{"compound": "Al3 Ru5 Ti2", "space_group": "P2/m", "system": "(1 1 0) slab, 11.1 Å film", "method": "hybrid DFT (HSE06)", "remark": "doubtful: it includes the strain energy of another functional's geometry", "specific surface energy [J m⁻²]": 2.95}
{"compound": "Ag5In4", "space_group": "P-1", "system": "(001) surface, 8.8 Å film", "method": "r2SCAN+D3(BJ)", "specific surface energy [J m⁻²]": 0.98}